1. melt-quenched amorphous InGaZnO$_4$ (quench rate 270 K/ps), O atom (bonded to 2 In, 1 Ga and 1 Zn; to 1 In, 1 Ga and 2 Zn without the defect; 2.00 Å from the defect) at an O vacancy with one H 4.0 Å away (charge +1; as H on metal; the missing O was bonded to 1 In and 2 Zn; the metals nearest to the vacant site are Zn at 1.8 Å, In at 2.2 Å, Zn at 2.3 Å, In at 2.8 Å and Ga at 3.1 Å): HSE06 on r2SCAN geometries (remark: such values missed their lab check; a learned potential made the glass; includes a lasting rearrangement of the glass) quadrupole coupling C_Q of ¹⁷O -2.43 MHz
2. amorphous In-Ga oxide (In:Ga = 1:2), O atom (bonded to 3 Ga at 1.87 to 1.93 Å), defect-free, quenched sample 3: HSE06 on r2SCAN geometries (remark: such values missed their lab check; a learned potential made the glass) quadrupole coupling C_Q of ¹⁷O 5.86 MHz
3. amorphous In-Ga-Zn oxide (In:Ga:Zn = 1:4:1), O atom (bonded to 1 In, 2 Ga and 1 Zn; 3.37 Å from the defect) at an O vacancy (charge +2; the missing O was bonded to 3 In and 1 Ga; nearest metals In at 2.4 Å, In at 2.5 Å, In at 2.5 Å, Ga at 2.5 Å and Ga at 3.2 Å): HSE06 on r2SCAN geometries (remark: such values missed their lab check; a learned potential made the glass; includes a lasting rearrangement of the glass) quadrupole coupling C_Q of ¹⁷O 4.46 MHz
4. amorphous Ga-Zn oxide (Ga:Zn = 1:5), O atom (bonded to 1 Ga and 3 Zn at 1.94 to 2.05 Å), defect-free, quenched sample 3: DFT-r2SCAN (remark: such values missed their lab check; a learned potential made the glass) quadrupole coupling C_Q of ¹⁷O -2.55 MHz, field-gradient asymmetry η 0.58